{"compound": "Br1 C1 N1", "space_group": "R3m", "method": "DFT-LDA", "calculated band gap [eV]": 5.04}
{"compound": "Cr2 Cu5 Ni1", "space_group": "I4/mmm", "method": "DFT (PBEsol)", "second-order elastic constant C13 [GPa]": 138.7, "second-order elastic constant C33 [GPa]": 196.1, "second-order elastic constant C44 [GPa]": 99.66, "maximum atom-resolved spin moment [μ_B]": 3.183, "Poisson's ratio from the Hill-averaged bulk and shear moduli": 0.332, "longitudinal wave velocity of the polycrystalline aggregate [km/s]": 5.349}